DFT results

Q: What does r2SCAN give for Sc12Co6Ga (Im-3)?
A: The nearest neighbours (Co–Co) is 2.14 Å, the nearest neighbours (Sc–Co) is 2.48 Å and the nearest neighbours (Sc–Ga) is 3.15 Å.

Task: estimate the r2SCAN result for intermetallic Ti₄Nb₂Mo (#2).
Answer: nearest neighbours (Ti–Mo) 2.62 Å and nearest neighbours (Nb–Nb) 2.72 Å

Task: estimate the r2SCAN result for intermetallic La₆PdSn₂ (#189).
Answer: nearest neighbours (La–Pd) 3.07 Å and nearest neighbours (La–Sn) 3.37 Å

Q: What does r²SCAN+U give for SrNi₂F₈ (strontium nickel fluoride) (#5)?
A: The nearest neighbours (Ni–F) is 1.77 Å and the nearest neighbours (Sr–F) is 2.49 Å.

Q: What does r2SCAN give for Sr₂NiRh₄As₃ (strontium nickel rhodium arsenide) (#115)?
A: The nearest neighbours (Ni–Rh) is 2.45 Å, the nearest neighbours (Rh–As) is 2.45 Å and the nearest neighbours (Sr–Ni) is 3.23 Å.

Q: What does r²SCAN+rVV10 give for At₂AuK₅O₂ (#55)?
A: The nearest neighbours (Au–O) is 2.03 Å, the nearest neighbours (K–O) is 2.65 Å and the nearest neighbours (K–At) is 3.56 Å.

Q: What does r2SCAN give for Ca2B8O15 (P-1)?
A: The nearest neighbours (B–O) is 1.34 Å, the nearest neighbours (O–O) is 1.50 Å and the nearest neighbours (Ca–O) is 2.31 Å.

Q: What does r2SCAN give for intermetallic MnPd₉Pt₂ (#123)?
A: The nearest neighbours (Mn–Pd) is 2.75 Å, the nearest neighbours (Pd–Pd) is 2.75 Å and the nearest neighbours (Pd–Pt) is 2.75 Å.

Task: estimate the r2SCAN result for SrNi₃Ge₂ (strontium nickel germanide) (#194).
Answer: nearest neighbours (Ni–Ge) 2.34 Å, nearest neighbours (Ni–Ni) 2.53 Å and nearest neighbours (Sr–Ge) 3.20 Å

Task: estimate the r2SCAN result for Ti2Fe3Ge2 (R3m).
Answer: nearest neighbours (Fe–Ge) 2.41 Å and nearest neighbours (Ti–Fe) 2.41 Å

Task: estimate the r²SCAN+U result for K₄SmNp₃O₁₂ (potassium samarium neptunium oxide) (#2).
Answer: nearest neighbours (Np–O) 1.97 Å, nearest neighbours (Sm–O) 2.30 Å and nearest neighbours (K–O) 2.96 Å

Task: estimate the r2SCAN result for intermetallic Sc₃RhGa₃ (#12).
Answer: nearest neighbours (Rh–Ga) 2.41 Å, nearest neighbours (Ga–Ga) 2.52 Å and nearest neighbours (Sc–Ga) 2.83 Å

Task: estimate the r2SCAN result for Sr₄Ca₃Sn₃N₂ (strontium calcium tin nitride) (#65).
Answer: nearest neighbours (Sr–N) 2.47 Å, nearest neighbours (Ca–N) 2.48 Å, nearest neighbours (Sn–Sn) 3.27 Å and nearest neighbours (Ca–Sn) 3.41 Å

Q: What does r²SCAN+rVV10 give for AlP₂RbS₇ (#5)?
A: The nearest neighbours (P–S) is 2.02 Å, the nearest neighbours (Al–S) is 2.40 Å and the nearest neighbours (Rb–S) is 3.41 Å.

Task: estimate the r2SCAN result for Hf4C2TeS (P-6m2).
Answer: nearest neighbours (Hf–C) 2.30 Å, nearest neighbours (Hf–S) 2.68 Å and nearest neighbours (Hf–Te) 2.93 Å

Q: What does r2SCAN give for MnRuRhGe (F-43m)?
A: The nearest neighbours (Mn–Rh) is 2.60 Å, the nearest neighbours (Mn–Ru) is 2.60 Å and the nearest neighbours (Ru–Ge) is 2.60 Å.

Task: estimate the r²SCAN+U result for MnTiO₄ (manganese titanium oxide) (#13).
Answer: nearest neighbours (Mn–O) 1.90 Å and nearest neighbours (Ti–O) 1.93 Å

Q: What does r2SCAN give for SrNi₅Sb₂ (strontium nickel antimonide) (#71)?
A: The nearest neighbours (Ni–Ni) is 2.37 Å, the nearest neighbours (Ni–Sb) is 2.45 Å and the nearest neighbours (Sr–Ni) is 3.19 Å.

Q: What does r²SCAN+rVV10 give for barium hexachloroplatinate (BaPtCl₆) (#15)?
A: The nearest neighbours (Pt–Cl) is 2.33 Å and the nearest neighbours (Ba–Cl) is 3.15 Å.

Task: estimate the r2SCAN result for intermetallic Zr₃MnGa₃ (#12).
Answer: nearest neighbours (Mn–Ga) 2.43 Å, nearest neighbours (Ga–Ga) 2.46 Å and nearest neighbours (Zr–Ga) 2.80 Å

Q: What does r2SCAN give for intermetallic CoRh₇ (#225)?
A: The nearest neighbours (Co–Rh) is 2.67 Å and the nearest neighbours (Rh–Rh) is 2.67 Å.

Task: estimate the r2SCAN result for intermetallic Ta₄NbCr (#123).
Answer: nearest neighbours (Ta–Cr) 2.72 Å and nearest neighbours (Ta–Nb) 2.83 Å

Task: estimate the r2SCAN result for intermetallic PdAu₂Ga₆ (#71).
Answer: nearest neighbours (Pd–Ga) 2.55 Å and nearest neighbours (Au–Ga) 2.64 Å

Q: What does r2SCAN give for Ca2Au17 (R-3m)?
A: The nearest neighbours (Au–Au) is 2.75 Å and the nearest neighbours (Ca–Au) is 3.29 Å.